r²SCAN+rVV10 predicts that CaZrO<sub>3</sub>(010) (Pnma)/WC(10-10) (P-6m2) (remark: an idealized interface; this method failed its lab check) has an ion-clamped inverse interfacial capacitance C<sub>i</sub>⁻¹ of 0.2 m²/F and an interface contribution to EOT (frozen ions) of 0.1 Å.